* a-InGaZnO₄ model prepared by cooling at 3 K/ps, Ga atom (with a share of the trapped electrons; neighbours O at 1.86, 1.92 and 1.99 Å; nearest metal In at 2.73 Å; 1.74 Å from the defect) at an O vacancy holding one H (charge -1; as H on metal; the missing O was bonded to 2 In and 1 Ga; nearest metals Ga at 1.7 Å, In at 1.8 Å, In at 2.2 Å, Ga at 3.3 Å and Zn at 3.5 Å): r2SCAN (remark: not checked against measurements; a learned potential made the glass; it may ionize in a larger cell; metals trap two of the electrons, and in HSE06 such forms are almost never as stable as charge +1; without the cell's charged background, about 0.2 eV higher per unit of positive charge; with the core hole its sign may differ) initial-state Ga 1s binding-energy shift (relative to its element's mean in the defect-free film) -0.22 eV, initial-state Ga 1s binding-energy shift (relative to the same atom without the defect) -0.18 eV